Within rev-vdW-DF2, adsorbed SiClF₃ on the silicon-terminated (210) surface of HfSi (indexed with b < c < a) is found to have a shortest bond from adsorbate F to surface Hf of 2.48 Å, a longest F-Si bond length within the adsorbate of 1.61 Å and a Si-Cl bond length within the adsorbate of 2.00 Å.
amorphous HfO₂ with 6.7 F per nm², with adsorbed MoF₆ (coverage 0.84 per nm², intact) was studied in r2SCAN+rVV10 (remark: one small patch, and a learned potential made the glass; the surface is metastable, as it has a lower form; a bond of the surface opens), where its shortest bond from adsorbate F to surface Hf equals 2.10 Å, its shortest bond from adsorbate Mo to surface O equals 1.77 Å and its largest change in Mo-F bond length on adsorption equals 0.273 Å.